DFT results

Task: estimate the r2SCANh result for Ca5Ge4Te9 (space group P-3m1).
Answer: net magnetization 0.00 Bohr magnetons per atom

Q: What does the bands' velocities (r2SCAN, with PBEsol's spin-orbit correction) give for CsTi4Ge2Si2Te4 (space group Cmm2) (spin-orbit: if heavy)?
A: The r2SCAN plasma energy including any spin-orbit correction is 2.60 eV.

Q: What does r²SCAN give for BiGeTe3 (space group R-3)?
A: The enthalpy of formation is -0.20 eV atom⁻¹.

Task: estimate the r²SCAN result for HBO2 (space group P1).
Answer: high-frequency dielectric constant 2.72, lowest zone-center optical phonon frequency 98 cm⁻¹ and ω_max(Γ) with LO–TO splitting 3407 cm⁻¹

Task: estimate the SCAN result for Tl2Nb2O7 (space group Imma).
Answer: calculated minimum direct energy gap 0.31 eV

Task: estimate the r²SCAN result for a (210)-oriented α′-FeCo surface.
Answer: work function φ 4.34 eV

Q: What does r²SCAN give for Tl2Mg2O5 (space group P6_3/mmc)?
A: The volumetric mass density is 7.09 g/cm^3, the decomposition energy (negative if stable) is 167 meV per atom and the cohesive energy is 4.00 eV atom⁻¹.

Q: What does r2SCAN+rVV10 give for AgGa3 (space group Pm-3m)?
A: The volumetric mass density is 7.59 g/cm^3, the decomposition energy (negative if stable) is 144 meV per atom, the cohesive energy is 2.93 eV atom⁻¹ and the density of states at the Fermi energy is 0.41 per eV per atom.

Task: estimate the HSE result for Ta2VO6 (space group P4_2/mnm).
Answer: calculated minimum direct energy gap 1.63 eV, calculated electronic band gap E_g with SOC included 1.62 eV, volumetric mass density 8.11 g/cm^3 and decomposition energy (negative if stable) -45 meV per atom

Q: What does r2SCAN+D4 give for a (11-1)-oriented BiScTe3 surface (space group C2/c)?
A: The surface formation energy is 0.29 J m-2.

Q: What does AMSET without the carriers' screening of phonons (r2SCAN's bands fitted to HSE06's, with spin-orbit coupling) give for ordered GeSe0.5S0.5 (space group Pmc2_1) (temperature: 600, bands: hse06, carriers: holes, doping: 19)?
A: The AMSET-calculated hole mobility μ_h at 600 K is 13 cm²/(V s), the μ_h (AMSET, 600 K, second-best axis) is 12 cm²/(V s), the fraction of hole scattering due to polar phonons in the pure crystal at 600 K is 85 %, the intrinsic hole–polar-phonon scattering rate at 600 K is 129.2 per ps, the AMSET carrier mobility at a p-type doping level of 10¹⁹ cm⁻³ and T = 600 K is 12 cm²/(V s) and the hole conductivity σ_p from AMSET (10¹⁹ holes/cm³, 600 K) is 19 S/cm.

Q: What does r2SCAN+rVV10 give for TlGeTe2 (space group P2_1/c) (temperature: 300)?
A: The lattice thermal conductivity κ_L in the c direction at 300 K from the phonon BTE with the r2SCAN functional is 0.33 W/mK.